Simulation summary

PdPbBi in I4mm, tetragonal, +0.5% isotropic strain within the (001) plane
functional: PBE+D3(BJ)
N(EF): 0.419 states/eV per atom
average vF: 8.690 10⁵ m/s
strain-induced change in total energy: 0.408 meV/atom
average in-plane stress (σxx + σyy)/2 (tensile > 0): 0.545 GPa

CeZr3 in Pm-3m, cubic
functional: r²SCAN
N(EF): 1.608 states/eV per atom
average vF: 3.403 10⁵ m/s

ordered Zr0.5Hf0.5Cu in Pmma, orthorhombic
functional: WC
remark: doubtful: the k-mesh, or the interpolation on it, may be too coarse
N(EF): 0.958 states/eV per atom

Ba2BiVO6 in Pm
functional: r²SCAN
N(EF): 0.205 states/eV per atom
spin polarization around the Fermi energy: 73.44 %
largest local spin magnetic moment μ_spin: 0.386 μB

Ti2CGe MAX phase in P6_3/mmc, hexagonal, uniaxially strained by -1.5% along [0001]
functional: GGA-PBE
remark: doubtful
N(EF): 0.392 states/eV per atom

Ta2MoHg in Fm-3m, cubic
functional: r²SCAN
remark: doubtful
N(EF): 0.162 states/eV per atom
average vF: 2.333 10⁵ m/s

Ba2TiNbTe6 in P-3m1, trigonal
functional: GGA-PBEsol
remark: doubtful
N(EF): 0.461 states/eV per atom

gamma-TiCu in P4/nmm, tetragonal, +1% isotropic strain within the (100) plane
functional: GGA-PBEsol
N(EF): 0.623 states/eV per atom
average vF: 3.923 10⁵ m/s
strain-induced change in total energy: 1.077 meV/atom
average in-plane stress (σxx + σyy)/2 (tensile > 0): 1.651 GPa